Calculated properties

CdZnTeSe in I212121
functional: r2SCAN+rVV10 and r2SCAN
C11: 70.4 GPa
C12: 45.8 GPa
C13: 45.3 GPa
C22: 71.2 GPa
C23: 45.2 GPa
C33: 65.7 GPa